Calculations on Eu2PI in R-3m with r²SCAN+rVV10 yield an ε′(633 nm) of 6.5 and an imaginary permittivity ε″ at 633 nm of 2.4.

With r2SCAN, we obtain for Li₂MgHfSe₄ in P2/m a mean Bader charge on lithium atoms of 0.91 e, a mean Bader charge on magnesium atoms of 1.69 e, a mean Bader charge on hafnium atoms of 2.14 e and a mean Bader charge on selenium atoms of -1.41 e.